First-principles data

trigonal Hf6PbAs2 (hafnium lead arsenide) (space group P3, No. 143); DFT-PBEsol; formation energy: -0.53 eV per atom
monoclinic Ag3POTe3 (space group Cm, No. 8); MACE-MPA-0 (machine-learned potential) (remark: without LO-TO splitting); highest zone-center phonon: 930 cm⁻¹